Calculated properties

1. ZnEt2 adsorbed on hydroxylated β-Ga2O3(010), with 5.8 terminal OH and 5.8 bridging OH per nm², molecularly adsorbed at 0.73 per nm²: r²SCAN+rVV10 surface preparation energy (distortion to the adsorption geometry) 0.08 eV, adsorbate contribution to the deformation energy 0.12 eV, interaction energy of adsorbate and substrate frozen in their adsorbed geometries -1.21 eV, nonlocal dispersion contribution to the adsorption energy -0.47 eV
2. SiH3(ads) on bare cubic-phase TaN(100), distorted, molecularly adsorbed at 0.65 per nm²: r²SCAN+rVV10 (remark: the thin slab distorts; the surface is metastable, as it has a lower form; at best metastable, as a reacted form is lower in r2SCAN+rVV10) surface preparation energy (distortion to the adsorption geometry) 0.51 eV, adsorbate contribution to the deformation energy 0.45 eV, interaction energy of adsorbate and substrate frozen in their adsorbed geometries -3.93 eV, nonlocal dispersion contribution to the adsorption energy -0.22 eV, ΔZPE of adsorption 0.11 eV, largest harmonic wavenumber of the adsorbed species 2144 1/cm
3. (3-dimethylaminopropyl)dimethylindium adsorbed on hydroxylated wurtzite ZnO(0001), with 5.6 bridging OH per nm², coverage 0.92 per nm², intact: r²SCAN+rVV10 (remark: partly dissociated, with a bond stretched by over 18%; the slab has an unscreened polarization field; a bond of the surface opens) surface preparation energy (distortion to the adsorption geometry) 0.87 eV, adsorbate contribution to the deformation energy 1.07 eV, interaction energy of adsorbate and substrate frozen in their adsorbed geometries -3.85 eV, nonlocal dispersion contribution to the adsorption energy -0.73 eV
4. Hf(OMe)4 adsorbed on dried amorphous SiO2, with strained, exposed Si and 1.4 free OH per nm², molecularly adsorbed at 0.69 per nm²: r²SCAN+rVV10 (remark: one small patch, and a learned potential made the glass; the surface is metastable, as it has a lower form; at best metastable, as a reacted form is lower in r2SCAN+rVV10) surface preparation energy (distortion to the adsorption geometry) 2.35 eV, adsorbate contribution to the deformation energy 1.29 eV, interaction energy of adsorbate and substrate frozen in their adsorbed geometries -6.69 eV, nonlocal dispersion contribution to the adsorption energy -0.50 eV